First-principles data

formula  symmetry  system  method  remark  result
C-type Y2O3  -  Hf_Y-Vac_O associate, ground-state structure at each charge state q  DD-r2SCAN  not checked against measurements  V_rel (q = 0) -4.8 Å^3
4H-SiC  P63mc  Cl on C's site next to interstitial N, in its lowest form at each charge  HSE06  not checked against measurements  relaxation volume (charge state -1, electron reservoir at the VBM) 17.2 Å^3; relaxation volume for q = -1, E_F at the CBM 16.8 Å^3; rate of change of the formation energy with equibiaxial tensile strain in (001), charge -1, Fermi level at the top of the valence band -543 meV/%; dE_f/dε for uniaxial stress ∥ [100] (ε > 0 in tension, q = -1, E_F = E_VBM, min. over orientations) -321 meV/%; maximum strain derivative of the defect formation energy over orientations, uniaxial tension along [100], charge state -1, Fermi level at the VBM -2 meV/%
CuAu-type GaInAs2  -  Ni_Ga center, ordered phase of the alloy, minimum-energy defect configuration at each q  r2SCAN  not checked against measurements  relaxation volume (charge state -1, electron reservoir at the VBM) -7.5 Å^3; relaxation volume for q = -1, E_F at the CBM -22.9 Å^3; rate of change of the formation energy with equibiaxial tensile strain in (001), charge -1, Fermi level at the top of the valence band 36 meV/%; minimum strain derivative of the defect formation energy over orientations, uniaxial tension along [100] of the tetragonal cell, charge state -1, Fermi level at the VBM -7 meV/%; max ∂E_form/∂ε for uniaxial stress along tetragonal [100], tension positive, maximum taken over orientations, charge state q = -1, ε_F = VBM 42 meV/%
diamond (C)  -  Mg_C-H_i associate, ground-state structure at each charge state q  HSE06  the spin is unsure  relaxation volume (charge state +1, electron reservoir at the VBM) 13.0 Å^3; relaxation volume for q = +1, E_F at the CBM 13.8 Å^3; rate of change of the formation energy with equibiaxial tensile strain in (001), charge +1, Fermi level at the top of the valence band -670 meV/%; dE_f/dε for uniaxial stress ∥ [110] (ε > 0 in tension, q = +1, E_F = E_VBM, min. over orientations) -358 meV/%; maximum strain derivative of the defect formation energy over orientations, uniaxial tension along [110], charge state +1, Fermi level at the VBM -306 meV/%
m-HfO2  -  Lu_Hf-Ta_Hf associate, ground-state structure at each charge state q  r2SCAN  not checked against measurements  relaxation volume (charge state -1, electron reservoir at the VBM) 4.0 Å^3; relaxation volume for q = -1, E_F at the CBM 3.2 Å^3
alpha-Al2O3  R-3c  Cl on O's site next to Hf on Al's site, in its lowest form at each charge  r2SCAN  not checked against measurements  relaxation volume (charge state +1, electron reservoir at the VBM) 22.1 Å^3; relaxation volume for q = +1, E_F at the CBM 30.1 Å^3
alpha-GaN  -  Ca_Ga-Sn_Ga associate, ground-state structure at each charge state q  DD-r2SCAN  not checked against measurements  V_rel (q = 0) 17.1 Å^3; slope of the defect formation energy versus biaxial strain in the (001) plane (tensile positive) for charge state 0 -401 meV/%; dE_f/dε for uniaxial stress ∥ [100] (ε > 0 in tension, q = 0, min. over orientations) -137 meV/%; highest slope of formation energy vs. tensile strain among defect orientations, uniaxial stress along [100], charge 0 -134 meV/%
zinc-blende InP  F-43m  Si on In's site next to a vacancy of In, in its lowest form at each charge  r2SCAN  -  relaxation volume (charge state -2, electron reservoir at the VBM) -37.5 Å^3; relaxation volume for q = -2, E_F at the CBM -64.8 Å^3; (dE_f/dε_∥)_min over orientations, (001) biaxial strain, tension positive, q = -2, E_F = E_VBM 117 meV/%; maximum dE_f/dε over defect orientations for biaxial tensile strain in the (001) plane, q = -2, E_F at the VBM 159 meV/%; dE_f/dε for uniaxial stress ∥ [110] (ε > 0 in tension, q = -2, E_F = E_VBM, min. over orientations) 45 meV/%; maximum strain derivative of the defect formation energy over orientations, uniaxial tension along [110], charge state -2, Fermi level at the VBM 79 meV/%
cubic MgO (magnesium oxide)  Fm-3m, #225  Na_Mg-Na_Mg associate, ground-state structure at each charge state q  HSEsol  not checked against measurements  V_rel (q = 0) 11.0 Å^3
zinc-blende GaAs  F-43m  Y on Ga's site, in its lowest form at each charge  HSE06  -  V_rel (q = 0) 20.9 Å^3; slope of the defect formation energy versus biaxial strain in the (001) plane (tensile positive) for charge state 0 -108 meV/%; strain coefficient of the formation energy for uniaxial stress along [110], tension positive, charge state q = 0 -53 meV/%
rhombohedral perovskite AlLaO3  -  Mg_Al-Vac_Al associate, ground-state structure at each charge state q  DD-r2SCAN  rough, as the host's stress is far from linear; not checked against measurements  relaxation volume (charge state -2, electron reservoir at the VBM) 12.7 Å^3; relaxation volume for q = -2, E_F at the CBM 15.4 Å^3; rate of change of the formation energy with equibiaxial tensile strain in (001), charge -2, Fermi level at the top of the valence band -346 meV/%; dE_f/dε for uniaxial stress ∥ [100] (ε > 0 in tension, q = -2, E_F = E_VBM, min. over orientations) -116 meV/%; maximum strain derivative of the defect formation energy over orientations, uniaxial tension along [100], charge state -2, Fermi level at the VBM -43 meV/%
cubic Sc2O3  Ia-3  Mg on Sc's site next to a vacancy of O, in its lowest form at each charge  HSE06  not checked against measurements  relaxation volume (charge state -1, electron reservoir at the VBM) -0.5 Å^3; relaxation volume for q = -1, E_F at the CBM -1.8 Å^3; (dE_f/dε_∥)_min over orientations, (001) biaxial strain, tension positive, q = -1, E_F = E_VBM 2 meV/%; maximum dE_f/dε over defect orientations for biaxial tensile strain in the (001) plane, q = -1, E_F at the VBM 16 meV/%; dE_f/dε for uniaxial stress ∥ [110] (ε > 0 in tension, q = -1, E_F = E_VBM, min. over orientations) -5 meV/%; maximum strain derivative of the defect formation energy over orientations, uniaxial tension along [110], charge state -1, Fermi level at the VBM 13 meV/%